Simulation summary

At the r2SCAN+rVV10 level, Al substituting for Pt in 1T-PtSe2 (space group P-3m1) (1 in 9) shows a substitutional energy of -1.09 eV.
At the HSE06 hybrid DFT level, Rh-site Pb in CsCl-type RhIn (space group Pm-3m) (1 in 16) shows a substitutional energy of 4.12 eV.
According to HSE06 hybrid DFT, Sn-site Ge (site 1 of 3) in orthorhombic Ba₂CuZn₃Sn₄ (space group C222) (1 in 12) has a substitutional energy of 0.30 eV.
At the r2SCAN+SOC level, Nb-site Hf in orthorhombic TiTaNbMo₆ (space group Fmm2) (1 in 4) (remark: doubtful: it includes the strain energy of another functional's geometry) shows a substitutional energy of 0.50 eV.
According to r2SCAN meta-GGA, C-site Ge (4-fold site) in rhombohedral Zr₂Al₂Si₂C₅ (space group R-3m) (1 in 15) has a substitutional energy of 4.77 eV.
At the DFT (PBEsol) level, S-site P in tetragonal Yb₂MnS₄ (space group I4₁/amd) (1 in 16) shows a substitutional energy of 2.70 eV.
According to HSE06 hybrid DFT, Au-site Ga in orthorhombic AuAg₂ (space group Fddd) (1 in 8) (remark: doubtful) has a substitutional energy of -0.13 eV.
According to HSE06 hybrid DFT, As-site Sb (site 4 of 7) in monoclinic ordered InP₀.₁₂₅As₀.₈₇₅ (space group Cm) (1 in 21) (remark: doubtful: it includes the strain energy of another functional's geometry) has a substitutional energy of 0.45 eV.
At the r2SCAN meta-GGA level, Cu-site Zn (next to 6 Au and 6 Cu) in tetragonal Au₄Cu₅ (space group I4/mmm) (1 in 15) (remark: doubtful: it includes the strain energy of another functional's geometry) shows a substitutional energy of -0.42 eV.
At the r2SCAN+rVV10 level, Se substituting for O in Sn2OF5 (space group C2/m) (1 in 4) shows a substitutional energy of 3.85 eV.
According to DFT (PBEsol), Mo-site Sc in a sheet of ordered W₀.₅Mo₀.₅S₂ (1 in 6) (remark: doubtful) has a substitutional energy of 0.53 eV.
According to DFT (PBEsol), S-site Bi (next to 1 Cd and 3 Mg) in triclinic Mg₃Cd₄S₄Se₃ (space group P1) (1 in 8) has a substitutional energy of 3.82 eV.
At the r2SCAN meta-GGA level, Ag substituting for In in RuIn2 (space group P4/mmm) (1 in 16) shows a substitutional energy of 0.85 eV.
At the DFT-LDA level, S-site P in trigonal Zr₃SSe₄Te (space group P3m1) (1 in 4) (remark: doubtful: it includes the strain energy of another functional's geometry) shows a substitutional energy of 1.97 eV.
At the SOGGA11 level, In-site Sn in hexagonal Cu₅In (space group P-62m) (1 in 6) (remark: doubtful: it includes the strain energy of another functional's geometry) shows a substitutional energy of -0.20 eV.
According to vdW-DF2, Sr-site Ta in rhombohedral SrCa₂Pt₉ (space group R-3m) (1 in 4) (remark: doubtful: it includes the strain energy of another functional's geometry) has a substitutional energy of 2.42 eV.
At the WC level, Al-site vanadium (next to 6 Al and 6 Co) in hexagonal Co₂Al₅ (space group P6₃/mmc) (1 in 20) (remark: doubtful: it includes the strain energy of another functional's geometry) shows a substitutional energy of 0.59 eV.
At the r2SCAN meta-GGA level, Al-site Zn (next to 1 Ag, 6 Al and 5 Cu) in monoclinic Ag₃Cu₂Al₅ (space group Cm) (1 in 15) shows a substitutional energy of -0.07 eV.
According to DFT (PBEsol), C-site S in Nb₂GaC MAX phase (space group P6₃/mmc) (1 in 8) (remark: doubtful) has a substitutional energy of 1.22 eV.
At the r2SCAN meta-GGA level, Sn-site Nb in Heusler MnCo₂Sn (1 in 8) shows a substitutional energy of -0.60 eV.
According to DFT-LDA, Bi substituting for Mg in Mg2AgInS4 (space group I-42m) (1 in 10) (remark: doubtful: it includes the strain energy of another functional's geometry) has a substitutional energy of 4.21 eV.
At the PET-MAD-S 1.6 (machine-learned potential) level, Zr-site W in tetragonal Zr₂Si (space group I4/mcm) (1 in 16) shows a substitutional energy of 1.35 eV.
At the BEEF-vdW level, S substituting for Se (6-fold site) in ScAgSe2 (space group R3m) (1 in 14) (remark: doubtful: it includes the strain energy of another functional's geometry) shows a substitutional energy of -0.33 eV.
According to r2SCAN meta-GGA, Nb substituting for Si in chalcopyrite MgSiP2 (space group I-42d) (1 in 10) has a substitutional energy of 0.77 eV.
According to HSE06 hybrid DFT, Zn-site Zr in stannite-type Cu₂ZnSnS₄ (1 in 4) (remark: doubtful: it includes the strain energy of another functional's geometry) has a substitutional energy of -0.09 eV.
At the r2SCAN+SOC level, Pd-site Au (site 3 of 4) in tetragonal Ti₂Pd₉Ge (space group P4/mmm) (1 in 36) (remark: doubtful: it includes the strain energy of another functional's geometry) shows a substitutional energy of 0.31 eV.
At the DFT-LDA level, Mn substituting for Ir in Y2IrSi2 (space group C2/m) (1 in 6) (remark: doubtful: it includes the strain energy of another functional's geometry) shows a substitutional energy of 1.53 eV.
According to HSE06 hybrid DFT, Cr-site Ti in hexagonal WMoCrC₃ (space group P-6) (1 in 6) has a substitutional energy of -1.34 eV.
At the SOGGA11 level, Zn-site Ga in monoclinic Mg₅Ag₅Zn₂ (space group C2/m) (1 in 6) shows a substitutional energy of -0.19 eV.
At the MS1 level, Zn-site Au in tetragonal AgCuZnSnTe₄ (space group I-4) (1 in 5) (remark: doubtful: it includes the strain energy of another functional's geometry) shows a substitutional energy of 0.63 eV.
At the r2SCAN meta-GGA level, Nb substituting for Ta in TaCoSi (space group Pnma) (1 in 8) shows a substitutional energy of -0.06 eV.
According to HSE06 hybrid DFT, Ir-site Co (9-fold site) in tetragonal Ir₅Sn₇ (space group I4mm) (1 in 15) has a substitutional energy of 1.44 eV.